Task: estimate the DFT-PBEsol result for a (001) slab of rock-salt TiN in No. 225 (d_slab = 6.4 Å).
Answer: calculated band gap 0.0 eV
Measurements on bulk TiN (rock-salt (B1), Fm-3m) find a band gap of 0 eV (a metal, no gap).

Task: estimate the revPBE result for a film with its surfaces parallel to the (10-10) planes of AuCuSn2 (~7 Å thick, outermost Sn replaced by Bi).
Answer: calculated band gap 0.0 eV

Q: What does vdW-DF2 give for the (001) surface of FeSi-type OsSi in P213 (9.6 Å film)?
A: The calculated band gap is 0.0 eV.
Experimentally, bulk OsSi (P213) has a band gap of 0.34 eV (direct).

Task: estimate the HSE06@PBE result for a sheet of SnZnSe2 in R3m (1 layer).
Answer: calculated band gap 2.1 eV

Q: What does HSE06@PBE give for the (100) surface of Cd3SSe2 in Imm2 (6.5 Å film)?
A: The calculated band gap is 2.4 eV.

Q: What does HSE06@PBE give for a sheet of InGaS2 in R3m (2 layers)?
A: The calculated band gap is 2.3 eV.

Q: What does DFT-r2SCAN give for trigonal Al3PAs2 in No. 156?
A: The calculated band gap is 1.7 eV.

Q: What does DFT-r2SCAN give for a 2D sheet of berndtite (SnS2) in No. 164 (2 layers thick)?
A: The calculated band gap is 1.9 eV.
Experimentally, SnS2 (P-3m1) has a band gap of 2.27 eV (monolayer).

Q: What does DFT-PBE give for a (010) slab of orthorhombic CoB4 in No. 58 (d_slab = 5.3 Å)?
A: The calculated band gap is 0.0 eV.

Q: What does DFT (LDA) give for vacancy-ordered double perovskite Rb2TiCl6 in No. 225?
A: The calculated band gap is 2.1 eV.

Q: What does DFT-PBE give for a (100) slab of D022-TiGa3 (d_slab = 3.7 Å)?
A: The calculated band gap is 0.0 eV.
Experimentally, bulk TiGa3 (tetragonal, I4/mmm) has a band gap of 0 eV (a metal, no gap).

Q: What does DFT-HSE06 give for ScIn3N4 in Pm-3m (remark: doubtful: the step to a band edge, which was taken from another method's bands, may not hold here)?
A: The calculated band gap is 0.9 eV.